Calculations on Re2La3O9 (P-1) with r2SCAN + SOC yield a hole-band spin splitting of 0.00 meV, a linear-in-k valence-band spin-splitting parameter of 0.00 eV Å, a SOC-induced conduction-band spin splitting of 0.00 meV and a CB spin-splitting coefficient α of 0.00 eV Å. With DFT (r2SCAN), we obtain for AlVHf2 (P4/mmm) a lightness in the CIE L*a*b* color space of 77, a CIELAB a* of 0.00, a b* coordinate in CIELAB colour space of -2 and a C*ab of 2. With DFT (r2SCAN), we obtain for Ag2RhCa8 (C2/m) a Fermi-level density of states of 0.76 per eV per atom. With DFT (r2SCAN), we obtain for Ga3Pd2Sr (Cmcm) a Fermi-level density of states of 0.43 per eV per atom.